Simulation summary

* AlOF (amorphous), ligand transfer F* + AlCl3 → Cl* + AlFCl2, which hands Cl to a top Al atom (originally bonded to 4 F and 2 O), 1.39 nm² surface cell: RPBE//r²SCAN+rVV10 (remark: not checked against measurements; one site of one small amorphous model; the starting site has a lower form) most strongly bound state energy found, relative to the isolated reactants -0.77 eV, reaction energy from the most strongly bound state found to the separated products 0.98 eV
* 3R-MoS2 in R3m, K on Mo's site: r²SCAN+rVV10 with HSE06 band edges (remark: a further charge may be stable) most positive thermodynamically stable charge state 0.00 e
* zincblende BN, C_N–V_B, q = 0, S = 1, approx. C3v: PBEsol on HSE06 geometries combined contribution of all boron atoms to the net spin magnetisation 0.05 electrons, combined contribution of all carbon atoms to the net spin magnetisation -0.02 electrons, combined contribution of all nitrogen atoms to the net spin magnetisation 1.98 electrons
* Co(CO)₃(NO) adsorbed on (110)-oriented CoAl with Al/Co termination after predeposition of 17.6 Co atoms/nm², surface cell area 0.91 nm²: RPBE//rev-vdW-DF2 (remark: the same calculation in rev-vdW-DF2 missed its lab check on clean surfaces; may include the slab's own magnetism; it may split as it lands) adsorption energy, with more negative values meaning stronger binding -1.31 eV
* hydroxylated monoclinic ZrO2(001), with 7.5 bridging OH per nm², band of the bend of OH bonded to two Zr (the 3rd highest in wavenumber of 3 such; 3 modes per cell) at the reacting site before the step O-H* + MoO2Cl2 → O-MoO2Cl* + HCl, 1.1 nm² cell: rev-vdW-DF2 (remark: such values missed their lab check in r2SCAN+rVV10; less sure, as it couples to atoms that were held) intensity-weighted mean harmonic frequency 566 1/cm
* clean Ge(100)-p(2×2) buckled-dimer surface after addition of 12.5 Br atoms per nm², recoil ejection of GeBr2 from the surface, 3.29 eV of recoil energy imparted along the outward normal to the entire GeBr₂ moiety, attached via 2 Ge–Ge bonds with its Ge lying 1.57 Å beneath the topmost atom, 1.28 nm² simulation cell, 0 K, single run: r²SCAN molecular dynamics Δz(GeBr₂, t = 410.79 fs) 3.52 Å, Δz(GeBr₂, t = 500.79 fs) 4.02 Å, Δz(GeBr₂, t = 590.79 fs) 4.50 Å, Δz(GeBr₂, t = 686.79 fs) 5.01 Å
* ZrO₂ (polar orthorhombic Pca2₁) doped with Ga on 6.25% of the cation sublattice and charge-balanced by vacancies on 1.56% of O sites, film constrained in plane to the (001) net of the polar phase, biaxially strained by -3%, own lowest-energy orientation, alloy modeled by one Zr₃₀Ga₂O₆₃ SQS: r²SCAN+rVV10 (remark: not checked against measurements) shortest edge length of the pseudo-cubic unit cell 4.899 Å, intermediate axis length of the pseudocubic unit cell 5.103 Å, longest pseudocubic lattice constant 5.320 Å
* reactant complex of the gas-phase protolysis Rh(Me-amd)(CO)2 + HBr → RhBr(CO)2 + HMe-amd, singlet; HMe-amd: N,N'-dimethylacetamidine, Me-amd: N,N'-dimethylacetamidinate: ωB97X-D3(BJ) Rh-N bond length (bond that breaks during the reaction) 2.06 Å, MBO(Rh–N) for the bond broken during the reaction 1.03, H-Br bond length (bond that breaks during the reaction) 1.48 Å, MBO(H–Br) for the bond broken during the reaction 0.81, Rh–Br separation for the bond created by the reaction 3.49 Å, Mayer bond index of the Rh-Br bond that the reaction creates 0.13